Relaxed structures from a DFT study of the reaction Al-O-H* + TiCl4 → Al-O-TiCl3* + HCl (next cycle's ligand exchange; following O-H* + AlMe3 → O-AlMe2* + CH4 and then O-AlMe2* + H2O → O-AlMe(OH)* + CH4 and then O-AlMe(OH)* + H2O → O-Al(OH)2* + CH4; the grafted Al is bonded to one O and one OH of the surface) on α-cristobalite SiO2(101) with 4.9 single silanols per nm²

They can include metastable forms, forms that only their symmetry keeps from distorting, and reference structures, such as a clean host or a free molecule. Many lattices were held, and may come from another functional. Learned potentials proposed many of the starting structures, and made any amorphous part.

A slab (1 Al, 3 Cl, 16 H, 66 O, 32 Si and 1 Ti atoms), relaxed in r2SCAN+rVV10 with the first 40 atoms held:
119
Lattice="12.8567 0 0 -2.0524 12.6918 0 0 0 27.5" pbc="T T F"
H 7.08 2.814 6
H 3.353 5.987 6
H -0.375 9.16 6
H 8.755 12.333 6
H 1.73 0.184 6.474
H 10.859 3.357 6.474
H 7.132 6.53 6.474
H 3.405 9.703 6.474
O 5.86 1.102 7.332
O 2.133 4.275 7.332
O 11.262 7.448 7.332
O 7.535 10.621 7.332
Si 6.589 2.542 7.355
Si 2.862 5.715 7.355
Si -0.866 8.888 7.355
Si 8.264 12.061 7.355
Si 2.254 0.294 7.843
O 9.266 0.518 7.774
Si 11.383 3.467 7.843
O 5.539 3.691 7.774
Si 7.656 6.64 7.843
O 1.812 6.864 7.774
Si 3.929 9.813 7.843
O 10.942 10.037 7.774
O 0 2.816 7.898
O 9.129 5.989 7.898
O 5.402 9.162 7.898
O 1.675 12.335 7.898
Si 5.232 0.017 8.345
O 2.383 1.84 8.29
Si 1.505 3.19 8.345
O 11.512 5.013 8.29
Si 10.634 6.363 8.345
O 7.785 8.186 8.29
Si 6.907 9.536 8.345
O 4.058 11.358 8.29
O 7.806 2.577 8.414
O 4.078 5.75 8.414
O 0.351 8.923 8.414
O 9.48 12.096 8.414
Si 1.644 8.063 8.846
Si 9.106 1.718 8.859
O 10.408 2.672 8.868
Si 5.378 4.896 8.86
O 6.683 5.848 8.865
O 2.955 9.013 8.868
Si 10.781 11.237 8.852
O -0.775 12.196 8.864
O 5.245 0.676 9.82
O 1.526 3.821 9.829
O 10.649 7 9.825
O 6.973 10.163 9.829
O 1.39 7.461 10.319
O 10.593 10.649 10.342
O 8.916 1.148 10.369
O 5.187 4.377 10.381
Si 4.547 0.397 11.247
O 0.058 2.156 11.239
O 5.529 8.46 11.216
O 1.741 11.66 11.163
Si 0.857 3.567 11.272
O 9.244 5.302 11.253
Si 10.002 6.738 11.276
Si 6.33 9.864 11.269
O -0.16 4.775 11.612
O 8.965 7.926 11.627
O 5.273 11.057 11.585
O 3.563 1.6 11.651
Si 1.914 7.661 11.834
Si 9.397 1.336 11.91
Si 5.645 4.555 11.928
Si 11.09 10.856 11.872
O 3.389 7.018 11.972
O 7.126 3.959 12.146
O -0.296 10.235 12.098
O 10.868 0.739 12.165
O 2.073 9.224 12.196
O -1.653 12.425 12.235
O 9.459 2.888 12.333
Si 4.889 7.48 12.336
Si 1.255 10.619 12.331
O 5.747 0.376 12.357
Si 12.428 1.107 12.384
O 2.01 3.574 12.403
Si 8.677 4.302 12.404
O 5.734 6.106 12.403
O 11.172 6.776 12.389
O 7.451 9.893 12.426
Si 5.021 12.224 12.649
O 8.343 0.491 12.842
Si 3.334 2.731 12.805
O 4.613 3.725 12.849
Si -0.378 5.902 12.759
O 0.909 6.881 12.831
Si 8.8 9.05 12.794
O 10.036 10.089 12.822
O 4.965 8.37 13.712
O 1.61 11.3 13.726
O -0.182 1.772 13.849
O 8.885 5.01 13.856
H 4.897 10.454 14.089
O 4.575 11.384 14.068
H 0.724 1.716 14.189
O 2.994 2.077 14.237
H 9.793 5.027 14.194
O -0.739 5.202 14.182
O 8.657 8.367 14.248
H 8.532 7.412 14.288
H -0.307 4.367 14.397
H 4.583 7.96 14.506
H 3.656 1.518 14.711
Al 2.852 11.55 14.868
O 4.796 0.461 15.467
Cl 0.098 8.803 15.66
Cl 3.187 6.972 15.951
O 2.957 10.198 15.977
H 5.224 0.791 16.257
Ti 2.09 8.819 16.567
Cl 1.949 8.93 18.752

A slab (1 Al, 3 Cl, 16 H, 66 O, 32 Si and 1 Ti atoms), relaxed in r2SCAN+rVV10 with the first 40 atoms held:
119
Lattice="12.8567 0 0 -2.0524 12.6918 0 0 0 27.5" pbc="T T F"
H 7.08 2.814 6
H 3.353 5.987 6
H -0.375 9.16 6
H 8.755 12.333 6
H 1.73 0.184 6.474
H 10.859 3.357 6.474
H 7.132 6.53 6.474
H 3.405 9.703 6.474
O 5.86 1.102 7.332
O 2.133 4.275 7.332
O 11.262 7.448 7.332
O 7.535 10.621 7.332
Si 6.589 2.542 7.355
Si 2.862 5.715 7.355
Si -0.866 8.888 7.355
Si 8.264 12.061 7.355
Si 2.254 0.294 7.843
O 9.266 0.518 7.774
Si 11.383 3.467 7.843
O 5.539 3.691 7.774
Si 7.656 6.64 7.843
O 1.812 6.864 7.774
Si 3.929 9.813 7.843
O 10.942 10.037 7.774
O 0 2.816 7.898
O 9.129 5.989 7.898
O 5.402 9.162 7.898
O 1.675 12.335 7.898
Si 5.232 0.017 8.345
O 2.383 1.84 8.29
Si 1.505 3.19 8.345
O 11.512 5.013 8.29
Si 10.634 6.363 8.345
O 7.785 8.186 8.29
Si 6.907 9.536 8.345
O 4.058 11.358 8.29
O 7.806 2.577 8.414
O 4.078 5.75 8.414
O 0.351 8.923 8.414
O 9.48 12.096 8.414
Si 1.646 8.062 8.846
Si 9.108 1.72 8.852
O 10.408 2.677 8.867
Si 5.376 4.891 8.853
O 6.679 5.849 8.867
O 2.954 9.017 8.868
Si 10.786 11.237 8.855
O -0.775 12.201 8.863
O 5.238 0.68 9.819
O 1.532 3.854 9.811
O 10.634 7.006 9.826
O 6.922 10.163 9.837
O 5.175 4.309 10.347
O 1.412 7.449 10.318
O 8.941 1.136 10.355
O 10.646 10.651 10.354
O 0.083 2.201 11.229
O 1.771 11.691 11.241
Si 4.556 0.437 11.257
Si 0.864 3.62 11.255
O 9.194 5.391 11.303
Si 9.994 6.8 11.292
O 5.497 8.519 11.31
Si 6.305 9.918 11.303
O 3.552 1.631 11.642
O -0.159 4.822 11.588
O 8.999 8.026 11.636
O 5.279 11.135 11.648
Si 1.942 7.655 11.831
Si 9.457 1.386 11.874
Si 5.671 4.503 11.877
Si -1.709 10.893 11.881
O 3.407 6.99 11.99
O 10.914 0.763 12.149
O 7.143 3.877 12.081
O 9.546 2.95 12.228
O 2.115 9.222 12.162
O -0.249 10.27 12.168
O -1.593 12.471 12.201
O 5.794 6.067 12.269
O 5.762 0.463 12.36
Si 12.471 1.142 12.37
O 2.03 3.652 12.371
Si 8.67 4.303 12.389
O 11.178 6.816 12.391
Si 4.919 7.421 12.351
O 7.463 9.97 12.424
Si 1.318 10.613 12.383
Si 5.057 12.35 12.667
O 8.391 0.601 12.836
Si 3.324 2.774 12.787
O 4.633 3.729 12.846
Si -0.374 5.934 12.751
O 0.915 6.913 12.836
Si 8.822 9.152 12.799
O 10.077 10.163 12.84
O -0.138 1.797 13.838
O 5.068 8.119 13.814
O 1.722 11.206 13.81
O 8.779 4.895 13.892
H 0.78 1.775 14.159
O 2.927 2.134 14.21
H 9.66 5.107 14.227
O -0.717 5.219 14.169
O 4.646 11.701 14.174
H -0.328 4.355 14.347
O 8.703 8.511 14.276
H 7.911 8.003 14.476
H 4.725 7.649 14.585
H 3.569 1.571 14.717
H 5.31 11.159 14.657
Al 2.908 11.685 14.93
O 4.635 0.581 15.5
H 5.082 0.992 16.24
O 3.278 10.514 16.189
Cl 6.369 10.12 16.307
Cl 3.98 7.409 16.796
Ti 4.364 9.571 17.121
Cl 4.208 10.113 19.235

A slab (1 Al, 3 Cl, 16 H, 66 O, 32 Si and 1 Ti atoms), relaxed in r2SCAN+rVV10 with the first 40 atoms held:
119
Lattice="12.8567 0 0 -2.0524 12.6918 0 0 0 27.5" pbc="T T F"
H 7.08 2.814 6
H 3.353 5.987 6
H -0.375 9.16 6
H 8.755 12.333 6
H 1.73 0.184 6.474
H 10.859 3.357 6.474
H 7.132 6.53 6.474
H 3.405 9.703 6.474
O 5.86 1.102 7.332
O 2.133 4.275 7.332
O 11.262 7.448 7.332
O 7.535 10.621 7.332
Si 6.589 2.542 7.355
Si 2.862 5.715 7.355
Si -0.866 8.888 7.355
Si 8.264 12.061 7.355
Si 2.254 0.294 7.843
O 9.266 0.518 7.774
Si 11.383 3.467 7.843
O 5.539 3.691 7.774
Si 7.656 6.64 7.843
O 1.812 6.864 7.774
Si 3.929 9.813 7.843
O 10.942 10.037 7.774
O 0 2.816 7.898
O 9.129 5.989 7.898
O 5.402 9.162 7.898
O 1.675 12.335 7.898
Si 5.232 0.017 8.345
O 2.383 1.84 8.29
Si 1.505 3.19 8.345
O 11.512 5.013 8.29
Si 10.634 6.363 8.345
O 7.785 8.186 8.29
Si 6.907 9.536 8.345
O 4.058 11.358 8.29
O 7.806 2.577 8.414
O 4.078 5.75 8.414
O 0.351 8.923 8.414
O 9.48 12.096 8.414
Si 1.644 8.061 8.846
Si 9.108 1.721 8.853
O 10.409 2.676 8.867
Si 5.376 4.893 8.856
O 6.68 5.848 8.866
O 2.953 9.014 8.868
Si 10.786 11.237 8.856
O -0.775 12.2 8.863
O 5.234 0.67 9.823
O 1.534 3.851 9.81
O 10.654 7.01 9.821
O 6.924 10.152 9.843
O 1.385 7.447 10.313
O 8.935 1.153 10.363
O 5.184 4.324 10.357
O 10.64 10.658 10.356
O 0.092 2.174 11.214
Si 0.862 3.6 11.248
O 9.198 5.36 11.244
O 1.765 11.672 11.242
Si 4.551 0.418 11.261
Si 9.994 6.774 11.27
O 5.48 8.506 11.296
Si 6.306 9.895 11.31
O 3.549 1.614 11.649
O -0.178 4.789 11.578
O 8.986 7.987 11.611
O 5.289 11.118 11.661
Si 1.918 7.637 11.826
Si 9.443 1.388 11.887
Si 5.659 4.518 11.895
Si -1.73 10.884 11.89
O 3.384 6.972 11.954
O 7.138 3.911 12.116
O 10.904 0.774 12.155
O 2.086 9.2 12.176
O -0.267 10.265 12.175
O -1.617 12.458 12.234
O 9.526 2.949 12.27
O 5.765 6.077 12.311
Si 4.882 7.43 12.35
O 5.758 0.441 12.362
Si 12.464 1.14 12.372
O 2.023 3.638 12.367
Si 8.674 4.32 12.377
O 11.16 6.781 12.389
O 7.46 9.924 12.435
Si 1.302 10.6 12.387
Si -0.391 5.898 12.743
Si 5.053 12.33 12.678
O 8.382 0.591 12.842
Si 3.318 2.762 12.788
O 4.625 3.719 12.846
O 0.897 6.878 12.829
Si 8.819 9.095 12.79
O 10.048 10.141 12.831
O -0.143 1.831 13.825
O 8.85 5.002 13.845
O 4.965 8.169 13.792
O 1.708 11.2 13.811
H 0.772 1.8 14.152
O 2.916 2.128 14.212
H 9.755 5.051 14.185
O -0.74 5.166 14.153
O 8.718 8.397 14.241
O 4.636 11.682 14.184
H -0.38 4.283 14.299
H 8.451 7.472 14.279
H 4.694 7.684 14.583
H 3.557 1.563 14.719
H 5.286 11.117 14.659
Al 2.893 11.678 14.933
O 4.629 0.582 15.488
H 5.057 0.982 16.245
O 3.239 10.52 16.209
Cl 6.317 10.068 16.326
Cl 3.89 7.397 16.773
Ti 4.309 9.546 17.131
Cl 4.152 10.049 19.257
